First-principles data

1. Ta2H3 (space group Fdd2), spin-orbit: if heavy: Eliashberg theory (on r²SCAN's linear response, with PBEsol's spin-orbit correction) coherence length without defects in r2SCAN, with any correction for spin-orbit coupling 34 nm, spread of the superconducting gap over the Fermi surface in r2SCAN, with any correction for spin-orbit coupling 50 %, product of λ and the phonons' mean square energy in r2SCAN, with any correction for spin-orbit coupling 2987 meV²
2. Hf4Ta3Mo4Os (space group P4/mmm): Eliashberg theory (on r²SCAN's linear response, with PBEsol's spin-orbit correction) coherence length without defects in r2SCAN, with any correction for spin-orbit coupling 39 nm, product of λ and the phonons' mean square energy 224 meV², logarithmic mean energy of the phonons that couple in r2SCAN, with any correction for spin-orbit coupling 13.6 meV
3. AgIr3O8 (space group Cmmm), spin-orbit: if heavy: Eliashberg theory (on r²SCAN's linear response, with PBEsol's spin-orbit correction) coherence length without defects in r2SCAN, with any correction for spin-orbit coupling 37 nm, spread of the superconducting gap over the Fermi surface in r2SCAN, with any correction for spin-orbit coupling 64 %, product of λ and the phonons' mean square energy in r2SCAN, with any correction for spin-orbit coupling 911 meV²
4. Ge3Te4 (space group R-3m), spin-orbit: if heavy: Eliashberg theory (on r²SCAN's linear response, with PBEsol's spin-orbit correction) coherence length without defects in r2SCAN, with any correction for spin-orbit coupling 60 nm, spread of the superconducting gap over the Fermi surface in r2SCAN, with any correction for spin-orbit coupling 26 %, product of λ and the phonons' mean square energy in r2SCAN, with any correction for spin-orbit coupling 96 meV²
5. beta-Bi2Pd: Eliashberg theory (on r²SCAN's linear response, with PBEsol's spin-orbit correction) coherence length without defects in r2SCAN, with any correction for spin-orbit coupling 40 nm, product of λ and the phonons' mean square energy in r2SCAN, with any correction for spin-orbit coupling 65 meV², logarithmic mean energy of the phonons that couple in r2SCAN, with any correction for spin-orbit coupling 4.5 meV
6. ThLa3Si8 (space group P-4m2): Eliashberg theory (on r²SCAN's linear response, with PBEsol's spin-orbit correction) coherence length without defects in r2SCAN, with any correction for spin-orbit coupling 168 nm, product of λ and the phonons' mean square energy in r2SCAN, with any correction for spin-orbit coupling 399 meV², logarithmic mean energy of the phonons that couple in r2SCAN, with any correction for spin-orbit coupling 18.4 meV
7. CaTa2CN2 (space group P63/mmc), spin-orbit: if heavy: Eliashberg theory (on r²SCAN's linear response, with PBEsol's spin-orbit correction) coherence length without defects in r2SCAN, with any correction for spin-orbit coupling 110 nm, spread of the superconducting gap over the Fermi surface in r2SCAN, with any correction for spin-orbit coupling 23 %, product of λ and the phonons' mean square energy in r2SCAN, with any correction for spin-orbit coupling 830 meV²
8. NbTi5Te2 (space group P-4m2), spin-orbit: if heavy: Eliashberg theory (on r²SCAN's linear response, with PBEsol's spin-orbit correction) coherence length without defects in r2SCAN, with any correction for spin-orbit coupling 20 nm, spread of the superconducting gap over the Fermi surface in r2SCAN, with any correction for spin-orbit coupling 27 %, product of λ and the phonons' mean square energy in r2SCAN, with any correction for spin-orbit coupling 369 meV²
9. Ta2Ti2C3O (space group R-3m), spin-orbit: if heavy: Eliashberg theory (on r²SCAN's linear response, with PBEsol's spin-orbit correction) coherence length without defects in r2SCAN, with any correction for spin-orbit coupling 69 nm, spread of the superconducting gap over the Fermi surface in r2SCAN, with any correction for spin-orbit coupling 39 %, product of λ and the phonons' mean square energy in r2SCAN, with any correction for spin-orbit coupling 1038 meV²
10. YCI (space group C2/m), spin-orbit: if heavy: Eliashberg theory (on r²SCAN's linear response, with PBEsol's spin-orbit correction) coherence length without defects in r2SCAN, with any correction for spin-orbit coupling 27 nm, spread of the superconducting gap over the Fermi surface in r2SCAN, with any correction for spin-orbit coupling 23 %, product of λ and the phonons' mean square energy in r2SCAN, with any correction for spin-orbit coupling 1423 meV²
11. GeSbTe3 (space group R3m), spin-orbit: if heavy: Eliashberg theory (on r²SCAN's linear response, with PBEsol's spin-orbit correction) coherence length without defects in r2SCAN, with any correction for spin-orbit coupling 441 nm, product of λ and the phonons' mean square energy in r2SCAN, with any correction for spin-orbit coupling 53 meV²
12. Nb2TaSe (space group P4/nmm), spin-orbit: if heavy: Eliashberg theory (on r²SCAN's linear response, with PBEsol's spin-orbit correction) coherence length without defects in r2SCAN, with any correction for spin-orbit coupling 56 nm, spread of the superconducting gap over the Fermi surface in r2SCAN, with any correction for spin-orbit coupling 106 %, product of λ and the phonons' mean square energy in r2SCAN, with any correction for spin-orbit coupling 211 meV²
13. Bi4Ra3O12 (space group P4/mmm), spin-orbit: if heavy: Eliashberg theory (on r²SCAN's linear response, with PBEsol's spin-orbit correction) coherence length without defects in r2SCAN, with any correction for spin-orbit coupling 150 nm, spread of the superconducting gap over the Fermi surface in r2SCAN, with any correction for spin-orbit coupling 17 %, product of λ and the phonons' mean square energy in r2SCAN, with any correction for spin-orbit coupling 1008 meV²
14. ReTi4N2 (space group I4/mmm), spin-orbit: if heavy: Eliashberg theory (on r²SCAN's linear response, with PBEsol's spin-orbit correction) coherence length without defects in r2SCAN, with any correction for spin-orbit coupling 3395 nm, product of λ and the phonons' mean square energy in r2SCAN, with any correction for spin-orbit coupling 530 meV²
15. TlAu2Sb (space group P-6m2), spin-orbit: if heavy: Eliashberg theory (on r²SCAN's linear response, with PBEsol's spin-orbit correction) coherence length without defects in r2SCAN, with any correction for spin-orbit coupling 559 nm, product of λ and the phonons' mean square energy in r2SCAN, with any correction for spin-orbit coupling 41 meV²
16. Nb2TiHfC2N2 (space group P4/mmm), spin-orbit: if heavy: Eliashberg theory (on r²SCAN's linear response, with PBEsol's spin-orbit correction) coherence length without defects in r2SCAN, with any correction for spin-orbit coupling 21 nm, spread of the superconducting gap over the Fermi surface in r2SCAN, with any correction for spin-orbit coupling 40 %, product of λ and the phonons' mean square energy in r2SCAN, with any correction for spin-orbit coupling 1420 meV²
17. Ge2Te3 (space group P-3m1), spin-orbit: if heavy: Eliashberg theory (on r²SCAN's linear response, with PBEsol's spin-orbit correction) coherence length without defects in r2SCAN, with any correction for spin-orbit coupling 163 nm, spread of the superconducting gap over the Fermi surface in r2SCAN, with any correction for spin-orbit coupling 21 %, product of λ and the phonons' mean square energy in r2SCAN, with any correction for spin-orbit coupling 76 meV²
18. PtNa2Ge3 (space group P63/mmc), spin-orbit: if heavy: Eliashberg theory (on r²SCAN's linear response, with PBEsol's spin-orbit correction) coherence length without defects in r2SCAN, with any correction for spin-orbit coupling 944 nm, product of λ and the phonons' mean square energy in r2SCAN, with any correction for spin-orbit coupling 100 meV²
19. WTa7 (space group Im-3m), spin-orbit: if heavy: Eliashberg theory (on r²SCAN's linear response, with PBEsol's spin-orbit correction) coherence length without defects in r2SCAN, with any correction for spin-orbit coupling 74 nm, spread of the superconducting gap over the Fermi surface in r2SCAN, with any correction for spin-orbit coupling 31 %, product of λ and the phonons' mean square energy in r2SCAN, with any correction for spin-orbit coupling 177 meV²
20. CdNb12Sb3 (space group Fm-3), spin-orbit: if heavy: Eliashberg theory (on r²SCAN's linear response, with PBEsol's spin-orbit correction) coherence length without defects in r2SCAN, with any correction for spin-orbit coupling 3 nm, spread of the superconducting gap over the Fermi surface in r2SCAN, with any correction for spin-orbit coupling 16 %, product of λ and the phonons' mean square energy in r2SCAN, with any correction for spin-orbit coupling 570 meV²
21. rock-salt hafnium nitride, spin-orbit: if heavy: Eliashberg theory (on r²SCAN's linear response, with PBEsol's spin-orbit correction) coherence length without defects in r2SCAN, with any correction for spin-orbit coupling 55 nm, spread of the superconducting gap over the Fermi surface in r2SCAN, with any correction for spin-orbit coupling 49 %, product of λ and the phonons' mean square energy in r2SCAN, with any correction for spin-orbit coupling 1195 meV²
22. W5SiB2 (space group I4/mcm), spin-orbit: if heavy: Eliashberg theory (on r²SCAN's linear response, with PBEsol's spin-orbit correction) coherence length without defects in r2SCAN, with any correction for spin-orbit coupling 58 nm, spread of the superconducting gap over the Fermi surface in r2SCAN, with any correction for spin-orbit coupling 23 %, product of λ and the phonons' mean square energy in r2SCAN, with any correction for spin-orbit coupling 485 meV²
23. Nb4HfC4N (space group I4/mmm), spin-orbit: if heavy: Eliashberg theory (on r²SCAN's linear response, with PBEsol's spin-orbit correction) coherence length without defects in r2SCAN, with any correction for spin-orbit coupling 17 nm, spread of the superconducting gap over the Fermi surface in r2SCAN, with any correction for spin-orbit coupling 28 %, product of λ and the phonons' mean square energy in r2SCAN, with any correction for spin-orbit coupling 1594 meV²
24. RhBi2 (space group Fm-3m), spin-orbit: if heavy: Eliashberg theory (on r²SCAN's linear response, with PBEsol's spin-orbit correction) coherence length without defects in r2SCAN, with any correction for spin-orbit coupling 131 nm, product of λ and the phonons' mean square energy in r2SCAN, with any correction for spin-orbit coupling 94 meV²
25. Sn2Nb3Ta3 (space group R32), spin-orbit: if heavy: Eliashberg theory (on r²SCAN's linear response, with PBEsol's spin-orbit correction) coherence length without defects in r2SCAN, with any correction for spin-orbit coupling 3 nm, spread of the superconducting gap over the Fermi surface in r2SCAN, with any correction for spin-orbit coupling 25 %, product of λ and the phonons' mean square energy in r2SCAN, with any correction for spin-orbit coupling 437 meV²
26. InAu2Sb (space group Pm): Eliashberg theory (on r²SCAN's linear response, with PBEsol's spin-orbit correction) coherence length without defects in r2SCAN, with any correction for spin-orbit coupling 264 nm, product of λ and the phonons' mean square energy in r2SCAN, with any correction for spin-orbit coupling 62 meV², logarithmic mean energy of the phonons that couple in r2SCAN, with any correction for spin-orbit coupling 7.2 meV
27. TaTi4N5 (space group R3m): Eliashberg theory (on r²SCAN's linear response, with PBEsol's spin-orbit correction) coherence length without defects in r2SCAN, with any correction for spin-orbit coupling 76 nm, product of λ and the phonons' mean square energy in r2SCAN, with any correction for spin-orbit coupling 1029 meV², logarithmic mean energy of the phonons that couple in r2SCAN, with any correction for spin-orbit coupling 34.9 meV
28. HfTe (space group P4/nmm), spin-orbit: if heavy: Eliashberg theory (on r²SCAN's linear response, with PBEsol's spin-orbit correction) coherence length without defects in r2SCAN, with any correction for spin-orbit coupling 580 nm, product of λ and the phonons' mean square energy in r2SCAN, with any correction for spin-orbit coupling 70 meV²
29. Ta2Hf (space group P-3m1), spin-orbit: if heavy: Eliashberg theory (on r²SCAN's linear response, with PBEsol's spin-orbit correction) coherence length without defects in r2SCAN, with any correction for spin-orbit coupling 14 nm, spread of the superconducting gap over the Fermi surface in r2SCAN, with any correction for spin-orbit coupling 25 %, product of λ and the phonons' mean square energy in r2SCAN, with any correction for spin-orbit coupling 186 meV²
30. TaNb2Te (space group P4/nmm), spin-orbit: if heavy: Eliashberg theory (on r²SCAN's linear response, with PBEsol's spin-orbit correction) coherence length without defects in r2SCAN, with any correction for spin-orbit coupling 33 nm, spread of the superconducting gap over the Fermi surface in r2SCAN, with any correction for spin-orbit coupling 85 %, product of λ and the phonons' mean square energy in r2SCAN, with any correction for spin-orbit coupling 214 meV²
31. Hf3H8 (space group R-3m), spin-orbit: if heavy: Eliashberg theory (on r²SCAN's linear response, with PBEsol's spin-orbit correction) coherence length without defects in r2SCAN, with any correction for spin-orbit coupling 456 nm, spread of the superconducting gap over the Fermi surface in r2SCAN, with any correction for spin-orbit coupling 105 %, product of λ and the phonons' mean square energy in r2SCAN, with any correction for spin-orbit coupling 1683 meV²
32. SnInTe2 (space group R-3m), spin-orbit: if heavy: Eliashberg theory (on r²SCAN's linear response, with PBEsol's spin-orbit correction) coherence length without defects in r2SCAN, with any correction for spin-orbit coupling 94 nm, spread of the superconducting gap over the Fermi surface in r2SCAN, with any correction for spin-orbit coupling 15 %, product of λ and the phonons' mean square energy in r2SCAN, with any correction for spin-orbit coupling 71 meV²